{"compound": "Y2Sc3InN6", "space_group": "C2", "system": "neutral Sc vacancy (site 2 of 3), 36-atom cell, from the pure elements", "method": "PBEsol", "defect formation energy [eV]": 9.3}
{"compound": "ZrMoN2", "space_group": "R-3", "system": "neutral Zr vacancy (site 2 of 2), 48-atom cell, from the pure elements", "method": "HSE06", "remark": "doubtful: it includes the strain energy of another functional's geometry", "defect formation energy [eV]": 5.2}
{"compound": "Rb₂MoBr₅I", "space_group": "I4mm, No. 107", "system": "neutral antisite iodine on the bromine sublattice (I(Br)) (5-fold site), 36-atom cell, from the pure elements", "method": "r2SCAN", "defect formation energy [eV]": 0.5}
{"compound": "half-Heusler TiPdGe", "system": "neutral titanium vacancy defect (Vac(Ti)), 48-atom cell, from the pure elements", "method": "HSE06", "remark": "doubtful: it includes the strain energy of another functional's geometry", "defect formation energy [eV]": 4.3}
{"compound": "Au₄InSb", "space_group": "P2/c, No. 13", "system": "neutral antisite indium on the gold sublattice (In(Au)) (site 2 of 2), 24-atom cell, from the pure elements", "method": "LDA", "remark": "doubtful: it includes the strain energy of another functional's geometry", "defect formation energy [eV]": -0.4}
{"compound": "Mg₂Rh₄SnGe", "space_group": "P4/mmm, No. 123", "system": "neutral antisite magnesium on the tin sublattice (Mg(Sn)), 32-atom cell, from the pure elements", "method": "HSE06", "remark": "doubtful: it includes the strain energy of another functional's geometry", "defect formation energy [eV]": -0.5}
{"compound": "Sr₂LuNbO₆", "space_group": "P2₁/c, No. 14", "system": "neutral strontium vacancy defect (Vac(Sr)), 40-atom cell, from the pure elements", "method": "r2SCAN+D3(BJ)-ATM", "defect formation energy [eV]": 9.7}
{"compound": "CaMnOS", "space_group": "Cmc21", "system": "neutral S vacancy, 32-atom cell, from the pure elements", "method": "r2SCAN", "remark": "not the ground state", "defect formation energy [eV]": 4.5}
{"compound": "Sc₂InF₇", "space_group": "Cmmm, No. 65", "system": "neutral fluorine self-interstitial (Fᵢ), 30-atom cell, from the pure elements", "method": "PBEsol", "defect formation energy [eV]": -1.8}
{"compound": "Ga₃AlAs₄", "space_group": "P2₁, No. 4", "system": "neutral antisite gallium on the arsenic sublattice (Ga(As)) (site 4 of 4), 64-atom cell, from the pure elements", "method": "r2SCAN-L", "remark": "doubtful: it includes the strain energy of another functional's geometry", "defect formation energy [eV]": 1.4}
{"compound": "Sn₃Ge₇Si₂", "space_group": "Cm, No. 8", "system": "neutral tin vacancy defect (Vac(Sn)) (site 2 of 3), 36-atom cell, from the pure elements", "method": "HSE06", "remark": "doubtful: it includes the strain energy of another functional's geometry", "defect formation energy [eV]": 3.0}
{"compound": "Pb2Ti4O9F2", "space_group": "C2/m", "system": "neutral Ti vacancy (next to 1 F and 5 O), 34-atom cell, from the pure elements", "method": "MACE-MPA-0 (machine-learned potential)", "defect formation energy [eV]": 13.2}
{"compound": "InAl₃AsSb₃", "space_group": "Amm2, No. 38", "system": "neutral antisite arsenic on the indium sublattice (As(In)), 32-atom cell, from the pure elements", "method": "r2SCAN+rVV10", "defect formation energy [eV]": 1.8}
{"compound": "CoGa₄Al", "space_group": "I4/mcm, No. 140", "system": "neutral gallium vacancy defect (Vac(Ga)), 24-atom cell, from the pure elements", "method": "r2SCAN", "defect formation energy [eV]": 0.6}
{"compound": "PtCu₆Zn", "space_group": "P4/mmm, No. 123", "system": "neutral copper vacancy defect (Vac(Cu)) (site 2 of 2), 32-atom cell, from the pure elements", "method": "PBEsol", "defect formation energy [eV]": 1.2}
{"compound": "Ba3FeTa2O9", "space_group": "P-3m1", "system": "neutral O vacancy (next to 2 Ta), 30-atom cell, from the pure elements", "method": "r2SCAN+rVV10", "remark": "doubtful: it includes the strain energy of another functional's geometry", "defect formation energy [eV]": 6.7}
{"compound": "SrAuF₄", "space_group": "I4/mcm, No. 140", "system": "neutral antisite gold on the strontium sublattice (Au(Sr)), 24-atom cell, from the pure elements", "method": "r2SCAN", "defect formation energy [eV]": 10.0}
{"compound": "TiAu₂Zn₂", "space_group": "Cmcm, No. 63", "system": "neutral zinc vacancy defect (Vac(Zn)) (14-fold site), 30-atom cell, from the pure elements", "method": "PBEsol", "defect formation energy [eV]": 0.7}
{"compound": "Cs₃KCl₄", "space_group": "Cmmm, No. 65", "system": "neutral potassium vacancy defect (Vac(K)), 32-atom cell, from the pure elements", "method": "TM", "remark": "doubtful: it includes the strain energy of another functional's geometry", "defect formation energy [eV]": 5.2}
{"compound": "La2PdAgGe2", "space_group": "P-6m2", "system": "neutral Pd vacancy, 24-atom cell, from the pure elements", "method": "r2SCAN+SOC", "remark": "doubtful: it includes the strain energy of another functional's geometry", "defect formation energy [eV]": 1.7}
{"compound": "Ca₃Ni₄Si₄", "space_group": "I4̄3m, No. 217", "system": "neutral antisite silicon on the nickel sublattice (Si(Ni)), 33-atom cell, from the pure elements", "method": "r2SCAN", "defect formation energy [eV]": 1.1}
{"compound": "BaMgS₂O₈", "space_group": "R3̄, No. 148", "system": "neutral magnesium vacancy defect (Vac(Mg)), 48-atom cell, from the pure elements", "method": "LDA", "remark": "doubtful: it includes the strain energy of another functional's geometry", "defect formation energy [eV]": 11.0}
{"compound": "LaY₃Ni₈", "space_group": "Cm, No. 8", "system": "neutral nickel vacancy defect (Vac(Ni)) (site 3 of 4), 36-atom cell, from the pure elements", "method": "PBEsol", "defect formation energy [eV]": 2.0}
{"compound": "Ca₂AgAl₇", "space_group": "P4mm, No. 99", "system": "neutral silver vacancy defect (Vac(Ag)), 40-atom cell, from the pure elements", "method": "PBEsol", "defect formation energy [eV]": 1.4}
{"compound": "Sr₃GaO", "space_group": "Pm3̄m, No. 221", "system": "neutral nitrogen interstitial (Nᵢ), 40-atom cell, from the pure elements", "method": "HSE06", "remark": "doubtful: it includes the strain energy of another functional's geometry", "defect formation energy [eV]": 0.0}
{"compound": "Hf₃Zr₂CN₄", "space_group": "R3m, No. 160", "system": "neutral hafnium vacancy defect (Vac(Hf)) (site 3 of 3), 30-atom cell, from the pure elements", "method": "r2SCAN+D3(BJ)-ATM", "defect formation energy [eV]": 2.7}
{"compound": "NiSO₄", "space_group": "Cmcm, No. 63", "system": "neutral nickel self-interstitial (Niᵢ), 36-atom cell, from the pure elements", "method": "PBEsol", "remark": "not the ground state", "defect formation energy [eV]": 2.4}
{"compound": "Ge₇SiC₄", "space_group": "P3m1, No. 156", "system": "neutral antisite silicon on the germanium sublattice (Si(Ge)) (site 5 of 7), 36-atom cell, from the pure elements", "method": "BEEF-vdW", "remark": "doubtful: it includes the strain energy of another functional's geometry", "defect formation energy [eV]": -0.6}
{"compound": "La3Rh2Pt7", "space_group": "C2/m", "system": "neutral Pt vacancy (6-fold site), 36-atom cell, from the pure elements", "method": "optB88-vdW", "remark": "doubtful: it includes the strain energy of another functional's geometry", "defect formation energy [eV]": 2.0}
{"compound": "La₂AgCu₃As₄", "space_group": "P4̄m2, No. 115", "system": "neutral lanthanum vacancy defect (Vac(La)), 30-atom cell, from the pure elements", "method": "HSE06", "remark": "doubtful: it includes the strain energy of another functional's geometry", "defect formation energy [eV]": 4.1}
{"compound": "Sr₂Cu₄GaSn₃", "space_group": "P4̄m2, No. 115", "system": "neutral antisite gallium on the tin sublattice (Ga(Sn)) (4-fold site), 30-atom cell, from the pure elements", "method": "r2SCAN+SOC", "remark": "doubtful", "defect formation energy [eV]": 0.1}
{"compound": "Sr2LaRh4Sb3", "space_group": "P-4m2", "system": "neutral Sb vacancy (4-fold site), 30-atom cell, from the pure elements", "method": "MACE-MPA-0 (machine-learned potential)", "defect formation energy [eV]": 2.5}